At the r²SCAN+rVV10 level, one Ti atom on free-standing monolayer 1H-WSe2 with one W vacancy (where it lands from above) (remark: this method missed its lab check) shows a signed height from the midplane of the layer, positive above of 0.00 Å.
According to r²SCAN+rVV10, lone potassium adatom on suspended monolayer 1H-WSe$_2$ with a tungsten monovacancy (at the transition state for passing through) has a signed height from the midplane of the layer, positive above of 1.80 Å, a Bader partial charge of potassium of 0.75 e, a m$_{Hirshfeld}$(K) of 0.00 μB, a net spin moment of 1 μB, a shortest K–Se interatomic distance of 2.70 Å and an E$_{def}$ of the sheet of 2.45 eV.
At the r²SCAN+rVV10 level, one Sn atom on free-standing monolayer 1H-MoSe2 with a vacancy of one Mo and three of its Se neighbours (cut from the upper face) (at the transition state for passing through) (remark: the top is a crossing of two electronic states) shows a signed height from the midplane of the layer, positive above of -1.20 Å, a Bader partial charge of tin of 0.66 e, a m$_{Hirshfeld}$(Sn) of 0.02 μB, a net spin moment of 0 μB, a shortest Sn–Se interatomic distance of 2.59 Å and a shortest Sn–Mo interatomic distance of 2.67 Å.
According to r²SCAN+rVV10, single Ca atom on freestanding h-BN monolayer with a 21.8° tilt grain boundary of pentagon-heptagon (5-7) pairs containing B-B bonds (where it lands from above) (remark: this method missed its lab check) has a signed height from the midplane of the layer, positive above of 2.53 Å.
At the r²SCAN+rVV10 level, one Bi atom on free-standing monolayer 1H-MoSe2 with one Se vacancy in the upper face (where it lands from below) (remark: this method missed its lab check) shows a signed height from the midplane of the layer, positive above of -4.70 Å.
According to r²SCAN+rVV10, one Mo atom on free-standing monolayer 1H-MoTe2 with O in place of one Te of the upper face (at its deepest site) has a signed height from the midplane of the layer, positive above of -0.02 Å, a Bader partial charge of molybdenum of 0.75 e, a m$_{Hirshfeld}$(Mo) of 0.00 μB, a net spin moment of 0 μB, a shortest Mo–O interatomic distance of 2.18 Å and a minimum Mo-Mo distance of 2.52 Å.
At the r²SCAN+rVV10 level, one K atom on free-standing monolayer 1T-HfSe2 with one Se vacancy in the upper face (at the transition state for passing through) shows a signed height from the midplane of the layer, positive above of 0.16 Å, a Bader partial charge of potassium of 0.72 e, a shortest K–Se interatomic distance of 2.91 Å, a shortest K–Hf interatomic distance of 2.92 Å and an E$_{def}$ of the sheet of 3.66 eV.
According to r²SCAN+rVV10, one Ag atom on free-standing monolayer 1T-HfS2 with one S vacancy in the upper face (at the transition state for passing through) has a signed height from the midplane of the layer, positive above of -0.21 Å, a Bader partial charge of silver of -0.45 e, a shortest Ag–S interatomic distance of 2.53 Å, a shortest Ag–Hf interatomic distance of 2.54 Å and an E$_{def}$ of the sheet of 1.26 eV.
According to r²SCAN+rVV10, one W atom on free-standing monolayer 1H-WSe2 with a vacancy of one W and three of its Se neighbours (cut from the upper face) (at the transition state for passing through) has a signed height from the midplane of the layer, positive above of -0.52 Å, a Bader partial charge of tungsten of 0.72 e, a m$_{Hirshfeld}$(W) of 0.24 μB, a net spin moment of 0 μB, a shortest W–Se interatomic distance of 2.40 Å and a minimum W-W distance of 2.57 Å.
According to rev-vdW-DF2, W/1H-TaS$_2$ monolayer with one upper-face S monovacancy (one W atom, no substrate) (at the transition state for passing through) has a signed height from the midplane of the layer, positive above of -0.90 Å, a Bader partial charge of tungsten of 0.88 e, a m$_{Hirshfeld}$(W) of 0.00 μB, a net spin moment of 0 μB, a shortest W–S interatomic distance of 2.35 Å and a shortest W–Ta interatomic distance of 2.67 Å.
According to r²SCAN+rVV10, one O atom on free-standing monolayer 1H-MoS2 with O in place of one S of the upper face (where it lands from above) has a height above the sheet's mid-plane of 2.91 Å, an AIM atomic charge q(O) of -1.16 e, a magnetic moment in the PAW sphere of O of 0.00 μB, a shortest distance between the guest O and the S atoms of the sheet of 1.47 Å, a largest shift in position of a sheet atom of 0.11 Å and a total magnetic moment of 0.00 μB.
According to rev-vdW-DF2, one Zn atom on free-standing monolayer 1H-TaS2 with O in place of one S of the upper face (where it lands from below) (remark: the same calculation in r2SCAN+rVV10 missed its lab check) has a signed height from the midplane of the layer, positive above of -2.81 Å.